{"formula": "baddeleyite-type HfO2", "case": "O-site F paired with Hf-site In, charge 0, on the O site with 3 Hf at 2.04 to 2.14 Å", "xc": "r²SCAN", "remark": "such values missed their lab check", "initial-state O 1s core-level binding energy shift relative to the pristine crystal for an atom 4.8 Å from the defect center [eV]": 0.24}
{"formula": "sinoite (Si2N2O)", "case": "O antisite on the N site paired with an O antisite on the N site, charge -2", "xc": "r²SCAN", "remark": "such values missed their lab check", "initial-state O 1s core-level binding energy shift relative to the pristine crystal for an atom 0.7 Å from the defect center [eV]": -2.43, "initial-state O 1s core-level binding energy shift relative to the pristine crystal for an atom 1.9 Å from the defect center [eV]": -1.75, "initial-state N 1s core-level binding energy shift relative to the pristine crystal for an atom 2.3 Å from the defect center [eV]": -1.74, "initial-state O 1s core-level binding energy shift relative to the pristine crystal for an atom 2.3 Å from the defect center [eV]": -1.08, "initial-state N 1s core-level binding energy shift relative to the pristine crystal for an atom 2.6 Å from the defect center [eV]": -1.50, "initial-state O 1s core-level binding energy shift relative to the pristine crystal for an atom 2.7 Å from the defect center [eV]": -1.82}
{"formula": "rhombohedral LaAlO3", "case": "O-site N, charge +3", "xc": "r²SCAN", "remark": "such values missed their lab check", "initial-state O 1s core-level binding energy shift relative to the pristine crystal for an atom 1.8 Å from the defect center [eV]": 2.89, "initial-state O 1s core-level binding energy shift relative to the pristine crystal for an atom 2.1 Å from the defect center [eV]": 2.83, "initial-state O 1s core-level binding energy shift relative to the pristine crystal for an atom 2.7 Å from the defect center [eV]": 0.69, "O 1s binding energy shift from the defect-free crystal in the initial-state approximation, for one atom 2.8 Å from the defect centre (lower value of 2 site types at this distance) [eV]": 0.44, "O 1s BE(defective) − BE(pristine), initial state only, single atom, higher-valued of 2 kinds of site at 2.8 Å from the defect centre [eV]": 0.82, "initial-state O 1s core-level binding energy shift relative to the pristine crystal for an atom 2.9 Å from the defect center [eV]": 0.56}
{"formula": "monoclinic ZrO2", "sg": "P21/c", "case": "Cl on O's site next to interstitial H, charge 0, on the O site with 3 Zr at 2.05 to 2.16 Å", "xc": "r²SCAN", "remark": "such values missed their lab check", "initial-state O 1s core-level binding energy shift relative to the pristine crystal for an atom 2.4 Å from the defect center [eV]": -0.03, "initial-state O 1s core-level binding-energy shift relative to the perfect crystal, averaged over 2 atoms 2.7 Å from the defect center [eV]": 0.10, "O 1s binding energy shift from the defect-free crystal in the initial-state approximation, for one atom 3.0 Å from the defect centre (lower value of 2 site types at this distance) [eV]": -0.23, "O 1s BE(defective) − BE(pristine), initial state only, single atom, higher-valued of 2 kinds of site at 3.0 Å from the defect centre [eV]": -0.04, "initial-state O 1s core-level binding energy shift relative to the pristine crystal for an atom 3.1 Å from the defect center [eV]": -0.11, "initial-state O 1s core-level binding energy shift relative to the pristine crystal for an atom 3.2 Å from the defect center [eV]": -0.16}
{"formula": "corundum (Al2O3)", "case": "Al-site Mg paired with a H interstitial defect, charge 0", "xc": "r²SCAN", "remark": "such values missed their lab check", "initial-state O 1s core-level binding energy shift relative to the pristine crystal for an atom 2.8 Å from the defect center [eV]": -0.61, "initial-state O 1s core-level binding energy shift relative to the pristine crystal for an atom 2.9 Å from the defect center [eV]": 0.08, "initial-state O 1s core-level binding energy shift relative to the pristine crystal for an atom 3.6 Å from the defect center [eV]": 0.04, "initial-state O 1s core-level binding energy shift relative to the pristine crystal for an atom 4.7 Å from the defect center [eV]": 0.19, "initial-state O 1s core-level binding energy shift relative to the pristine crystal for an atom 5.0 Å from the defect center [eV]": -0.23}
{"formula": "HfZrO4", "sg": "No. 7", "case": "Hf-site W paired with a Hf monovacancy, polar orthorhombic phase, Hf and Zr in alternate (001) planes, charge -2", "xc": "r²SCAN", "remark": "such values missed their lab check", "initial-state O 1s core-level binding energy shift relative to the pristine crystal for an atom 1.0 Å from the defect center [eV]": 1.22, "O 1s binding energy shift from the defect-free crystal in the initial-state approximation, for one atom 2.4 Å from the defect centre (lower value of 2 site types at this distance) [eV]": -0.81, "O 1s BE(defective) − BE(pristine), initial state only, single atom, higher-valued of 2 kinds of site at 2.4 Å from the defect centre [eV]": 0.53, "initial-state O 1s core-level binding energy shift relative to the pristine crystal for an atom 2.5 Å from the defect center [eV]": -0.96, "O 1s binding energy shift from the defect-free crystal in the initial-state approximation, for one atom 2.6 Å from the defect centre (lower value of 2 site types at this distance) [eV]": -0.04, "O 1s BE(defective) − BE(pristine), initial state only, single atom, higher-valued of 2 kinds of site at 2.6 Å from the defect centre [eV]": 0.51}
{"formula": "InGaZnO4", "sg": "P2/m", "case": "Hf on In's site next to a vacancy of In, Ga and Zn ordered in rows, charge -2, on the In site with 6 O at 2.15 to 2.21 Å and the In site with 6 O at 2.17 to 2.23 Å", "xc": "r²SCAN", "remark": "such values missed their lab check", "initial-state O 1s core-level binding energy shift relative to the pristine crystal for an atom 1.5 Å from the defect center [eV]": -1.17, "initial-state O 1s core-level binding energy shift relative to the pristine crystal for an atom 1.6 Å from the defect center [eV]": -1.00, "initial-state O 1s core-level binding energy shift relative to the pristine crystal for an atom 2.7 Å from the defect center [eV]": -0.46, "initial-state O 1s core-level binding energy shift relative to the pristine crystal for an atom 2.8 Å from the defect center [eV]": -0.49, "initial-state O 1s core-level binding energy shift relative to the pristine crystal for an atom 2.9 Å from the defect center [eV]": -1.36, "initial-state O 1s core-level binding energy shift relative to the pristine crystal for an atom 3.0 Å from the defect center [eV]": -1.38}
{"formula": "bixbyite In2O3", "case": "O monovacancy, charge +2", "xc": "r²SCAN", "remark": "such values missed their lab check", "initial-state O 1s core-level binding energy shift relative to the pristine crystal for an atom 3.7 Å from the defect center [eV]": 0.76}